Task: estimate the PBE+D3(BJ) result for WMoSe3Te (P2/m).
Answer: average interlayer spacing 6.535 Å

Q: What does PBE+D3(BJ) give for Hf2S3Se (Cm, No. 8)?
A: The average interlayer spacing is 5.853 Å.